DFT results

- AgCuAl3 (space group I4mm): LDA D(E) averaged from about 0.2 eV below to about 0.2 eV above E_F 0.338 states/eV per atom
- MoRuGe (space group P-6m2): PBEsol D(E) averaged from about 0.2 eV below to about 0.2 eV above E_F 0.382 states/eV per atom, average Fermi velocity 5.191 10⁵ m/s, Voigt–Reuss–Hill shear modulus 102.1 GPa, Young's modulus (Voigt–Reuss–Hill average) 270.3 GPa, elastic constant C11 448.6 GPa, elastic constant C12 270.7 GPa